- strontium zirconium oxide (SrZrO3) in Amm2, P = 1.5 GPa: HSE03 computed smallest direct gap 5.140 eV
- ordered Ta0.5Nb0.5P in Imm2, +0.5% isotropic strain within the (010) plane: PBEsol volume 15.7 Å³/atom
- Ru2MoGe2Si4 in Cm: r²SCAN+rVV10 (remark: doubtful: it includes the strain energy of another functional's geometry) formation energy -0.26 eV/atom
- MnS2Zn in Cm, -1% isotropic strain within the (010) plane: HSE06 computed band gap 3.27 eV